First-principles data

According to DFT (r2SCAN), CoB2SnO6 (R-3) has a ΔEf of -2.1 eV/atom. At the DFT-PBEsol level, ordered Si0.5Ge0.5O2 (I-4) (applied [100]–[001] shear of +3.6%) shows a strain-induced change in total energy of 1.368 meV/atom and a τ of 0.785 GPa. According to PET-MAD-S 1.6 (machine-learned potential), RbK4CuBi2 (R-3m) (remark: without LO-TO splitting) has a highest optical phonon frequency at Γ of 218 cm-1. According to rev-vdW-DF2, Au3Si (Pm-3m) has a N(E) within ~0.2 eV of EF of 0.349 states/eV per atom, a ⟨vF⟩ of 8.197 10⁵ m/s, a Voigt–Reuss–Hill shear modulus of 5.25 GPa, a modulus of elasticity (Hill average) of 15.53 GPa, an elastic stiffness c11 of 140.6 GPa and an elastic stiffness c12 of 124.9 GPa. At the r²SCAN+D3(BJ) level, Pr2GeBr2 (P-3m1) shows a ΔEf of -1.9 eV/atom. At the MACE-MPA-0 (machine-learned potential) level, Cu3Ag2Ru (P3m1) (-1.2% equibiaxial strain in (0001)) shows a strain-induced change in total energy of 3.749 meV/atom and a mean biaxial stress (tension positive) of -3.583 GPa. At the DFT (LDA) level, C12H8N2Te4 (P-1) (at 0.5 GPa) shows a N(E) within ~0.4 eV of EF of 0.096 states/eV per atom. According to BLYP, La3YAu4Pb4 (C2/m) (on the lattice of La3YAu4Ge4) has a N(E) within ~0.4 eV of EF of 0.528 states/eV per atom. At the rev-vdW-DF2 level, NbZr2Hf2S10 (P3m1) (+0.5% equibiaxial strain in (0001)) shows a V/N of 22 Å³ per atom. At the TASK level, CoPtFe5Mn (Amm2) (at p = 7.5 GPa) shows a net magnetization of 2.5 μB per atom. According to DFT-PBEsol, Al2Zr2Se3S3 (Pm) (remark: without LO-TO splitting) has a highest optical phonon frequency at Γ of 363 cm-1. According to DFT-PBEsol, IrHfLiGe (F-43m) has a computed minimum direct band gap of 1.614 eV.